Within r2SCAN, an ordered alloy with Mg on 1 of 8 In sites in InP in F-43m (neutral In7MgP8 cell of symmetry F-43m, in tension along [111], other stresses relaxed) is found to have a ΔV/V_0 at 15% tensile strain of 8.8 %, a ΔV/V_0 at 16.6% tensile strain of 10.1 %, a ΔV/V_0 at 17.5% tensile strain of 11.1 %, a ΔV/V_0 at 18.1% tensile strain of 11.7 %, a ΔV/V_0 at 18.8% tensile strain of 12.5 % and a ΔV/V_0 at 20% tensile strain of 14.4 %.
An interstitial Ta atom in α-Al2O3 (charge 0, spin 1/2, about C1 symmetry, nucleus: Al with 5 O at 1.79 to 2.05 Å, 2.31 Å from the atom with the most spin) was studied in DD-PBE0 on HSE06 geometries (remark: the isotropic part lacks core polarization), where its isotropic hyperfine parameter a for ²⁷Al equals -36.4 MHz and its ²⁷Al anisotropic hyperfine constant b (A∥ = a + 2b) equals 0.62 MHz.
aluminum–ligand bond scission Al(N(CH3)2)Cl2* → AlCl2* + N(CH3)2* on Al/Ru-terminated RuAl(110) was studied in rev-vdW-DF2 (remark: this method missed its lab check), where its activation energy from the adsorbed reactant equals 0.58 eV and its transition-state energy referenced to the vapor-phase reactant equals -2.08 eV.
Y incorporated on the Ge sublattice neighboring Y incorporated on the Ge sublattice in alpha-quartz GeO2 (charge -1, spin 1/2, about C1 symmetry, nucleus: Y with 7 O at 2.09 to 3.01 Å, part of the defect, 4.74 Å from the atom with the most spin) was studied in DD-PBE0 on HSE06 geometries (remark: this charge is never the stable one), where its spin-up minus spin-down electron count in the atom's Voronoi cell equals 0.002 electrons.
Within r2SCAN + T-matrix and Boltzmann transport, interstitial Cu in monoclinic HfO2 in P21/c (charge +1, no free-carrier scattering, 1e20 defects/cm³) (remark: this method missed its lab check on dopants that give free carriers; the defect's scattering is probably a little low; the host's anharmonic force constants fit less well than usual) is found to have a mean phonon relaxation rate due to defect scattering at 1.5 THz of 68 ns⁻¹, a mean phonon relaxation rate due to defect scattering at 2 THz of 6.9 ns⁻¹, a mean phonon relaxation rate due to defect scattering at 3 THz of 30 ns⁻¹, a mean phonon relaxation rate due to defect scattering at 4 THz of 50 ns⁻¹, a mean phonon relaxation rate due to defect scattering at 6 THz of 78 ns⁻¹ and a mean phonon relaxation rate due to defect scattering at 8 THz of 65 ns⁻¹.
Within ωB97M-V/SMD//B3LYP-D4, the wet-etch step in which aqueous OH⁻ breaks the Si-O bond of the SiO2 cluster model Si(OH)F2-OSiH3 (no added explicit water, 1 mol L⁻¹ etchant, associative reaction path) (remark: this method missed its lab check; with so few waters the separated reactants lie too high, so the etchant seems too reactive) is found to have a complexation free energy at 25 °C (reactant complex minus separated reactants) of -84.3 kJ mol⁻¹, a ΔG at 25 °C from the separated reactants to the first transition state (Si–O bond formation with hydrogen transfer) of -14.0 kJ mol⁻¹, a ΔG(separated reactants → intermediate adduct) at 25 °C of -112.6 kJ mol⁻¹, a ΔG_TS2 relative to the free reactants (Si-O breaking, T = 25 °C) of -43.3 kJ mol⁻¹ and a Gibbs free energy change from the separated reactants to the product complex at 25 °C of -74.6 kJ mol⁻¹.
platinum replacing one molybdenum atom 1.2 Å beneath the silicon-terminated (10-11) face of hexagonal MoSi2 was studied in rev-vdW-DF2, where its height h of Pt above the top atoms of the bare surface equals -1.35 Å, its off-centre displacement of the platinum atom equals 0.21 Å, its shortest Pt–Si distance equals 2.47 Å, its Bader charge on Pt equals -1.19 e and its largest shift in a host atom's position equals 1.06 Å.
a single Ga adatom on fully H-passivated 4H-SiC(0001), one H on every outermost Si atom was studied in rev-vdW-DF2 (remark: the same calculation in r2SCAN+rVV10 missed its lab check on metal adatoms), where its adsorption energy relative to the free atom (negative = bound) equals -0.404 eV.
Within HSE06, Pt on Ga's site in GaAl7N8 in Cm (an ordered alloy) (remark: spin-orbit coupling matters here, and is left out; less sure for a partly filled d or f shell; the host's gap may be too narrow) is found to have a (2+/+) charge transition level above the VBM of 0.55 eV, a (2+/+) charge transition level below the CBM of 4.68 eV, a (+/0) charge transition level above the VBM of 1.52 eV, a (+/0) charge transition level below the CBM of 3.71 eV, a (0/-) charge transition level above the VBM of 2.80 eV and a (0/-) charge transition level below the CBM of 2.43 eV.
An O atom (bonded to 1 Ga and 3 Zn; to 3 Zn without the defect; 2.57 Å from the defect) at an O vacancy with one H 2.8 Å away (charge -1; as H on metal; the missing O was bonded to 1 Ga and 2 Zn; the metals nearest to the vacant site are Zn at 1.5 Å, Ga at 1.6 Å, Zn at 1.9 Å, Zn at 3.2 Å and Zn at 3.5 Å) in amorphous Ga-Zn oxide (Ga:Zn = 1:5) was studied in HSE06 on r2SCAN geometries (remark: such values missed their lab check; a learned potential made the glass; metals trap two of the electrons, and in HSE06 such forms are almost never as stable as charge +1; the sign means little, as η is near 1), where its oxygen-17 quadrupolar coupling C_Q equals 2.46 MHz.
An ordered monolayer of the phosphonic acid C6H2F5O3P (R-PO(OH)2 → RPO3H* + H*, R = pentafluorophenyl, H* on a surface anion) on bare monoclinic WO3(001) (1.84 molecules per nm², 1 per cell) was studied in r2SCAN+rVV10 on rev-vdW-DF2 geometries (remark: not checked against measurements; protons moved, so the layer isn't quite the equation's product), where its reaction energy per molecule relative to the uncoated surface and gas-phase molecules (negative = favorable) equals -2.32 eV.
B on Ga's site next to Zn on Ga's site in wurtzite GaN in P63mc (charge 0, spin 1/2, about C1 symmetry, nucleus: Ga with 4 N at 1.92 to 1.94 Å, 1.93 Å from the atom with the most spin) was studied in HSE06 (remark: the isotropic part lacks core polarization), where its smallest-magnitude principal value of the ⁶⁹Ga hyperfine tensor equals -104 MHz, its ⁶⁹Ga principal hyperfine coupling constant (second largest in magnitude) equals -104 MHz and its gallium-69 hyperfine parameter along the principal axis of strongest coupling equals -107 MHz.
gallium interstitial in amorphous WO3 (q = +3, mean over supercells) was studied in PBEsol on r2SCAN geometries (remark: not checked against measurements; a learned potential made the glass; a saddle is unconfirmed; a lower path may be missing), where its diffusion barrier for 10 Å of travel starting at the global-minimum site equals 2.42 eV.
Ta solute in Pd2Si in P-62m, #189 (chemical-potential range limited by precipitation of the pure elements or by vacancies forming spontaneously, without other compounds as competing phases) was studied in PBEsol on r2SCAN geometries (remark: the same calculation in r2SCAN missed its lab check), where its equilibrium E_a for Pd-vacancy-assisted diffusion from the ground-state site, Pd-rich equals 4.85 eV and its equilibrium activation energy Q for diffusion via Pd vacancies in the Si-rich limit, measured from its lowest-energy site equals 2.19 eV.
Within RPBE//r2SCAN+rVV10, the reaction Ga(CH3)3(g) → Ga(CH3)2* + CH3* (dissociative adsorption; Ga(CH3)2 goes to the N atom and CH3 to the Ga atom) at two bonded surface atoms (bare Ga and bare N) on adsorbate-free GaAs(110) (surface supercell of 1.35 nm²) (remark: not checked against measurements) is found to have an energy change on going from the separated reactants to the product of -0.47 eV.
A Zn atom (neighbours O at 1.86, 1.94 and 1.98 Å; nearest metal Zn at 2.62 Å; 2.21 Å from the defect) at an O vacancy with one H 2.7 Å away (charge 0; as H on metal; the missing O was bonded to 1 In and 2 Zn; the metals nearest to the vacant site are In at 1.7 Å, Zn at 2.2 Å, Zn at 2.5 Å, Zn at 2.6 Å and Zn at 3.1 Å) in a-In-Zn-O (cation ratio In:Zn = 1:5) was studied in HSE06 on r2SCAN geometries (remark: not checked against measurements; a learned potential made the glass; the isotropic part lacks core polarization; this form is never the stable one in HSE06), where its isotropic value of the ⁶⁷Zn hyperfine A tensor equals 11.2 MHz, its smallest-magnitude ⁶⁷Zn A-tensor principal component equals 4.0 MHz, its intermediate-magnitude principal value of the ⁶⁷Zn hyperfine tensor equals 7.0 MHz and its principal value of A(⁶⁷Zn) with the largest magnitude equals 22.7 MHz.